Crystal  Space group  Functional  Result
orthorhombic ZnCd2O3  No. 71  PBE  volumetric mass density 7.462 g/cc; average nearest-neighbor distance 2.252 angstrom; length of lattice vector a 3.244 angstrom; b 4.704 angstrom; c-axis length 9.863 angstrom; mean distance between the cadmium site and the 6 closest atoms 2.368 angstrom
tetragonal Pd2ThGe2  No. 139  r2SCAN  volumetric mass density 10.36 g/cc; average nearest-neighbor distance 2.652 angstrom; length of lattice vector a 4.312 angstrom; c-axis length 10.18 angstrom; mean distance between the palladium site and the 4 closest atoms 2.525 angstrom